Calculated properties

rev-vdW-DF2//r²SCAN+rVV10 predicts that the reaction [C4H10O3P]H* + MoF6 → [C4H10O3P]MoF5* + HF at a full inhibitor layer of butylphosphonic acid (bound by BuPO3H2 → PC4H10O3* + ½ H2; 5.4 per nm²) on clean (110) facet of W (1.48 nm² surface unit cell) (remark: not checked against measurements; an unconfirmed saddle; its electronic state is in doubt; the adsorbed precursor is ionized, so this holds only at about one per cell) has a transition-state energy relative to the adsorbed state of 1.28 eV.
RPBE//r²SCAN+rVV10 gives the reaction Ru(EtCp)2 → Ru(EtCp)* + EtCp* (Ru(EtCp)2 = bis(ethylcyclopentadienyl)ruthenium) on disordered RuO2/Ru(0001) with 3.8 OH nm⁻², a stand-in for ruthenium's native oxide (1.57 nm² surface unit cell) (remark: r2SCAN+rVV10 missed its lab check on barriers; a lower path may exist; its electronic state is in doubt; one patch of a glass that a learned potential made; the saddle covers only part of the step) a transition-state energy relative to the adsorbed state of 2.88 eV and an apparent activation energy relative to the separated reactants of 3.41 eV.